| compound | method | calculated min. direct gap [eV] |
|---|---|---|
| 3R-molybdenum disulphide | HSE06@PBE | 2.078 |